{"compound": "TaMoSe4", "space_group": "Cm", "system": "2D sheet, 1 ML", "method": "LDA", "average DOS within approximately ±0.2 eV of the Fermi level [states/eV per atom]": 0.615}
{"compound": "LaRhSi3", "space_group": "I4mm", "system": "(100)-oriented surface, 6.4 Å thick film", "method": "GGA-PBE", "remark": "doubtful: the k-mesh, or the interpolation on it, may be too coarse", "average DOS within approximately ±0.2 eV of the Fermi level [states/eV per atom]": 0.416}
{"compound": "SbVN2Cl2", "space_group": "R3m", "system": "2D sheet, thickness of 2 layers", "method": "vdW-DF-C09", "average DOS within approximately ±0.2 eV of the Fermi level [states/eV per atom]": 0.380, "spin polarisation near the Fermi level [%]": 16.44, "largest local spin magnetic moment μ_spin [μ_B]": 0.329}
{"compound": "MnFeNi", "space_group": "P3m1", "method": "GGA-PBE", "average DOS within approximately ±0.2 eV of the Fermi level [states/eV per atom]": 1.278, "⟨vF⟩ [10⁵ m/s]": 2.801}
{"compound": "CeAl3", "system": "(111) surface slab, ~10 Å thick", "method": "LDA", "average DOS within approximately ±0.2 eV of the Fermi level [states/eV per atom]": 1.438}
{"compound": "Al2Cu", "space_group": "P-3m1", "system": "(10-10)-oriented surface, 4.9 Å thick film", "method": "GGA-PBE", "average DOS within approximately ±0.2 eV of the Fermi level [states/eV per atom]": 0.470}
{"compound": "TaNbN2", "space_group": "Imm2", "method": "WC", "average DOS within approximately ±0.2 eV of the Fermi level [states/eV per atom]": 0.072}
{"compound": "Ti4CN", "space_group": "Cmmm", "system": "(100)-oriented surface, 3.5 Å thick film", "method": "r²SCAN", "average DOS within approximately ±0.2 eV of the Fermi level [states/eV per atom]": 0.956}
{"compound": "3R-NbSe2", "system": "2D sheet, thickness of 3 layers", "method": "PBE+D3(BJ)", "average DOS within approximately ±0.2 eV of the Fermi level [states/eV per atom]": 0.870}
{"compound": "Ni2InSb", "space_group": "Pmn2_1", "system": "(100)-oriented surface, 5.7 Å thick film", "method": "r²SCAN", "average DOS within approximately ±0.2 eV of the Fermi level [states/eV per atom]": 0.563}
{"compound": "PtPd3Ni2Si3", "space_group": "Amm2", "system": "(010)-oriented surface, 21.1 Å thick film", "method": "GGA-PBEsol", "average DOS within approximately ±0.2 eV of the Fermi level [states/eV per atom]": 0.262}
{"compound": "CoAg", "space_group": "P-6m2", "system": "(11-20)-oriented surface, 4.1 Å thick film", "method": "GGA-PBE", "average DOS within approximately ±0.2 eV of the Fermi level [states/eV per atom]": 0.983, "spin polarisation near the Fermi level [%]": -62.40, "largest local spin magnetic moment μ_spin [μ_B]": 1.926}
{"compound": "ε-Ti2N", "space_group": "P42/mnm", "system": "(001) surface, 6.0 Å film", "method": "r2SCAN+rVV10", "average DOS within approximately ±0.2 eV of the Fermi level [states/eV per atom]": 0.973}
{"compound": "TaNb2C3", "space_group": "Immm", "system": "(010)-oriented surface, 4.5 Å thick film", "method": "GGA-PBE", "remark": "doubtful: the k-mesh, or the interpolation on it, may be too coarse", "average DOS within approximately ±0.2 eV of the Fermi level [states/eV per atom]": 0.371}
{"compound": "SnIn", "space_group": "C2/m", "method": "r²SCAN", "average DOS within approximately ±0.2 eV of the Fermi level [states/eV per atom]": 0.455, "⟨vF⟩ [10⁵ m/s]": 13.49}
{"compound": "CeRh2P2", "space_group": "P4/nmm", "system": "(100)-oriented surface, 6.2 Å thick film", "method": "MS2", "average DOS within approximately ±0.2 eV of the Fermi level [states/eV per atom]": 1.140}
{"compound": "MoRu", "space_group": "P-6m2", "method": "LDA", "average DOS within approximately ±0.2 eV of the Fermi level [states/eV per atom]": 0.893, "⟨vF⟩ [10⁵ m/s]": 5.136}
{"compound": "TiIrO4", "space_group": "Cmmm", "method": "GGA-PBE", "average DOS within approximately ±0.2 eV of the Fermi level [states/eV per atom]": 0.367}
{"compound": "Co", "system": "(111) film, about 8 Å thick, with Rh for the outermost Co", "method": "LDA", "average DOS within approximately ±0.2 eV of the Fermi level [states/eV per atom]": 1.661, "spin polarisation near the Fermi level [%]": -25.77, "largest local spin magnetic moment μ_spin [μ_B]": 1.769}
{"compound": "InCu3O2", "space_group": "R-3m", "system": "(0001)-oriented surface, 16.2 Å thick film", "method": "GGA-PBEsol", "average DOS within approximately ±0.2 eV of the Fermi level [states/eV per atom]": 0.051}
{"compound": "AgSb2AlSe5", "space_group": "P3m1", "system": "2D sheet, thickness of 2 layers", "method": "LDA", "average DOS within approximately ±0.2 eV of the Fermi level [states/eV per atom]": 0.218}
{"compound": "NiSb2", "space_group": "Pnnm", "system": "(010) surface, 6.3 Å film", "method": "GGA-PBEsol", "average DOS within approximately ±0.2 eV of the Fermi level [states/eV per atom]": 0.906}
{"compound": "Ag3Sb", "space_group": "Pmmn", "method": "PBE+D3(BJ)", "average DOS within approximately ±0.2 eV of the Fermi level [states/eV per atom]": 0.222}
{"compound": "Fe2CoNi", "space_group": "I-4m2", "method": "GGA-PBE", "average DOS within approximately ±0.2 eV of the Fermi level [states/eV per atom]": 0.785, "⟨vF⟩ [10⁵ m/s]": 3.018, "spin polarisation near the Fermi level [%]": -61.26, "largest local spin magnetic moment μ_spin [μ_B]": 2.747}
{"compound": "Mn3Ir", "system": "(0001) surface slab, ~8 Å thick, outermost Mn replaced by Mg", "method": "GGA-PBEsol", "average DOS within approximately ±0.2 eV of the Fermi level [states/eV per atom]": 1.011}
{"compound": "MoReS2Se2", "space_group": "Cm", "system": "2D sheet, thickness of 2 layers", "method": "vdW-DF-cx", "average DOS within approximately ±0.2 eV of the Fermi level [states/eV per atom]": 0.441}
{"compound": "RuIr", "space_group": "R-3m", "system": "(11-20)-oriented surface, 8.1 Å thick film", "method": "revPBE", "average DOS within approximately ±0.2 eV of the Fermi level [states/eV per atom]": 1.337}
{"compound": "NbMo", "space_group": "Cmmm", "system": "(100)-oriented surface, 9.7 Å thick film", "method": "GGA-PBE", "average DOS within approximately ±0.2 eV of the Fermi level [states/eV per atom]": 1.322}
{"compound": "TaSi2", "space_group": "I4/mmm", "system": "(001)-oriented surface, 16.3 Å thick film", "method": "r²SCAN", "average DOS within approximately ±0.2 eV of the Fermi level [states/eV per atom]": 0.283}
{"compound": "corundum V2O3", "space_group": "R-3c", "system": "(0001)-oriented surface, 7.1 Å thick film", "method": "LDA", "average DOS within approximately ±0.2 eV of the Fermi level [states/eV per atom]": 0.905, "largest local spin magnetic moment μ_spin [μ_B]": 0.000}
{"compound": "NbMoSe4", "space_group": "Cm", "system": "2D sheet, 1 ML", "method": "LDA", "average DOS within approximately ±0.2 eV of the Fermi level [states/eV per atom]": 0.697}
{"compound": "CoCuSi2", "system": "(010) surface slab, thickness: approx. 11 Å, indexing: ordered cell, substitution: Ag for outermost Cu", "method": "GGA-PBEsol", "average DOS within approximately ±0.2 eV of the Fermi level [states/eV per atom]": 0.452}